the lanthanum copper platinum oxide La4CuPtO8 [Cmmm] was studied in DFT-PBE (remark: doubtful: it includes the strain energy of another functional's geometry), where its E_mix (ref. La2CuO4 and La2PtO4, both I4/mmm) equals -19.29 meV per atom.